Calculated properties

LaPd2As2 (space group P4/mmm) / DFT-r2SCAN (remark: without LO-TO splitting) / top optical phonon: 200 cm-1
AlScAs2 (space group R3m) / PET-OMat-S (machine-learned potential) (remark: without LO-TO splitting) / top optical phonon: 321 cm-1